First-principles data

crystal & symmetry & case & theory & remark & result \\
\hline
BaPtZn$_{3}$ & I4mm & (100)-oriented surface, 6.6 Å film & HSEsol+SOC & - & density of states within about 0.2 eV of the Fermi energy 0.337 states/eV per atom \\
In2Al & C2/c & (001) surface, 11.1 Å film & r2SCAN & doubtful & density of states within about 0.2 eV of the Fermi energy 0.461 states/eV per atom \\
Mg$_{2}$Cd$_{3}$Se$_{3}$Te$_{2}$ & R3m & (11-20)-oriented surface, 4.4 Å film & r2SCAN & - & electron affinity 3.33 eV \\
MgCd$_{3}$STe$_{3}$ & R3m & - & HISS & - & calculated direct gap E$_{g}$,dir 1.673 eV; harmonic mean of the directional hole effective masses 0.300 mₑ \\
YSc$_{3}$In$_{2}$N$_{6}$ & P3m1 & F$_\text{i}^{0}$ defect, 48-atom cell, from the pure elements & PBEsol & - & formation energy E$_{f}$ -0.26 eV \\
TaZn3 & P4/mmm & Al substituting for Zn (next to 4 Ta and 8 Zn), 1 in 24 & r2SCAN & - & ΔE$_{sub}$ 0.09 eV \\
NiPtAl & Pnma & - & mBEEF & - & density of states within about 0.4 eV of the Fermi energy 0.479 states/eV per atom; mixing energy relative to Pt$_{2}$Al and Ni$_{2}$Al in the Pnma structure -46.46 meV atom⁻¹ \\
orthorhombic SiS$_{2}$ & Ibam & Sb$_\text{Si}$ defect, 1 in 12 & r2SCAN & - & M$_{tot}$ per cell 1 Bohr magnetons; maximum site-projected spin moment 0.211 Bohr magnetons \\